Simulation summary

* anatase (titania), biaxially strained by +3% in the (100) plane: GFN1-xTB (tight binding) energy difference ΔE with respect to the unstrained lattice 5.964 meV/atom, mean in-plane stress (negative in compression) 3.061 GPa
* Si2GeN4 [P21/m], +2.4% biaxial strain in the (100) plane: PET-OMat-S (machine-learned potential) energy difference ΔE with respect to the unstrained lattice 16.72 meV/atom, mean in-plane stress (negative in compression) 9.555 GPa